Crystal & Space group & Case & Method & Remark & Result \\
\hline
MnCa2As2 & No. 36 & T = 600 K & DFT (r2SCAN) & - & cubic forces at classical thermal displacements percent of harmonic 26; four phonon percent of heat carrying phonons scattering 10; tunnelling percent of conductivity 13 \\
Ba6Te2Se3S & No. 12 & free holes & r2SCAN + spin-orbit coupling & - & Seebeck coefficient at 300 K (doping 1e+18 per cm³) 462 μV/K; Seebeck coefficient at 300 K (doping 1e+19 per cm³) 271 μV/K; Seebeck coefficient at 300 K (doping 1e+20 per cm³) 123 μV/K; Seebeck coefficient at 300 K (doping 1e+21 per cm³) 46 μV/K \\
Heusler SnNi2Li & - & - & PBEsol + spin-orbit coupling & - & electron phonon coupling lambda 0.33; three lowest branches share of lambda 69 %; superconducting temperature 0.00 K; superconducting temperature anisotropic 0.00 K; Sommerfeld coefficient with phonon enhancement 7.2 mJ/(K² mol of formula units); states of both spins at Fermi level 0.58 per eV per atom \\
SnMg2F6 & No. 162 & CB electrons & HSE06 + spin-orbit coupling & - & Seebeck coefficient at 300 K (doping 1e+18 per cm³) -497 μV/K; Seebeck coefficient at 300 K (doping 1e+19 per cm³) -307 μV/K; Seebeck coefficient at 300 K (doping 1e+20 per cm³) -170 μV/K; Seebeck coefficient at 300 K (doping 1e+21 per cm³) -71 μV/K \\
ZnDyCsSe3 & No. 63 & - & r2SCAN+rVV10 & - & highest phonon frequency 245 cm-1; highest longitudinal phonon frequency at gamma 245 cm-1; mean phonon frequency 120 cm-1; Debye temperature of the mean phonon frequency 231 K; widest phonon gap 13 cm-1; zero point energy 22.4 meV/atom \\
dicalcium diborate (Ca2B2O5) & No. 14 & - & DFT (r2SCAN) & without LO-TO splitting & top optical phonon 1470 cm-1 \\
WHfMgO6 & No. 102 & T = 600 K & DFT (r2SCAN) & - & frequency below which heat is carried (50%) 65 cm-1; frequency below which heat is carried (90%) 208 cm-1 \\
ordered CuBSe0.5S1.5 & No. 5 & - & DFT (r2SCAN) & - & rms displacement along one axis at 298 K (Cu) 0.097 Å; rms displacement along one axis at 298 K (B) 0.077 Å; rms displacement along one axis at 298 K (Se) 0.070 Å; rms displacement along one axis at 298 K (S) 0.071 Å \\
AlMg14CuO16 & No. 47 & CB electrons & HSE06 + spin-orbit coupling & - & Seebeck coefficient at 300 K (doping 1e+18 per cm³) -362 μV/K; Seebeck coefficient at 300 K (doping 1e+19 per cm³) -176 μV/K; Seebeck coefficient at 300 K (doping 1e+20 per cm³) -51 μV/K \\
scandium oxysulphide (Sc2O2S) & No. 164 & - & hybrid DFT (HSE06) & - & electronic permittivity 5.35; refractive index 2.31; birefringence 0.012; reflectance below the gap 0.157; electronic polarisability 9.55 Å³ per formula unit \\
LiAsF6·H2O & No. 74 & - & DFT (r2SCAN) & - & isochoric specific heat at 298 K 0.891 J/(g K) \\
Hg2Ni2SF6 & Fd-3m & - & r2SCAN+U & has imaginary modes; without LO-TO splitting & top optical phonon 452 cm-1 \\
Pb2O3 & R-3 & - & r2SCAN+rVV10 & - & rms displacement along one axis at 0 K (Pb) 0.033 Å; rms displacement along one axis at 0 K (O) 0.063 Å \\
TlSbTeSe & No. 160 & - & r2SCAN+rVV10 & - & mean phonon frequency (Tl) 44 cm-1; mean phonon frequency (Sb) 81 cm-1; mean phonon frequency (Te) 91 cm-1; mean phonon frequency (Se) 100 cm-1 \\
Ni3VO8As & No. 12 & - & hybrid DFT (HSE06) & - & electronic permittivity 4.27; refractive index 2.07; birefringence 0.029; reflectance below the gap 0.121; electronic polarisability 17.2 Å³ per formula unit \\
BiAgCaSr & No. 216 & - & r2SCAN+rVV10 & - & mean phonon frequency 89 cm-1; Debye temperature of the mean phonon frequency 171 K; widest phonon gap 17 cm-1; zero point energy 16.6 meV/atom; isochoric specific heat at 298 K 0.220 J/(g K) \\
LaInO3 & P63cm & - & DFT (r2SCAN) & signs depend on the cell's orientation & piezoelectric stress coefficient (e15) 0.02 C/m²; piezoelectric stress coefficient (e31) -0.08 C/m²; piezoelectric stress coefficient (e33) 0.28 C/m² \\
hexagonal cadmium(II) telluride & - & - & r2SCAN+rVV10 & - & mean on site force constant (Cd) 76 N/m; mean on site force constant (Te) 104 N/m \\
SrTaO2N & Ima2 & - & DFT (r2SCAN) & has imaginary modes; without LO-TO splitting & top optical phonon 984 cm-1 \\
Nb3SBr7 & No. 156 & - & r2SCAN and r2SCAN+rVV10 & - & refractive indices for light polarised (across c) 2.639; refractive indices for light polarised (along c) 2.216 \\
SnInRh3Se2 & No. 166 & - & HSE06 + spin-orbit coupling & - & undoped carriers of each sign (300 K) 3.9e+20 per cm³; undoped carriers of each sign (600 K) 4.4e+20 per cm³; undoped carriers of each sign (900 K) 5.3e+20 per cm³ \\
ordered Sn0.8Ge0.2Se & No. 79 & CB electrons & HSE06 + spin-orbit coupling & - & Seebeck coefficient at 900 K (doping 1e+18 per cm³) -20 μV/K; Seebeck coefficient at 900 K (doping 1e+19 per cm³) -152 μV/K; Seebeck coefficient at 900 K (doping 1e+20 per cm³) -197 μV/K; Seebeck coefficient at 900 K (doping 1e+21 per cm³) -82 μV/K \\
huanghoite-(Ce) (BaCeC2O6F) & - & - & r2SCAN+U & - & mean phonon frequency (Ba) 84 cm-1; mean phonon frequency (Ce) 131 cm-1; mean phonon frequency (C) 1015 cm-1; mean phonon frequency (O) 498 cm-1; mean phonon frequency (F) 194 cm-1 \\
Ta5Ge3 & No. 140 & - & DFT (r2SCAN) & - & vibrational free energy (50 K) 31 meV/atom; vibrational free energy (100 K) 27 meV/atom; vibrational free energy (200 K) 9 meV/atom; vibrational free energy (298 K) -21 meV/atom; vibrational free energy (600 K) -154 meV/atom; vibrational free energy (1000 K) -390 meV/atom \\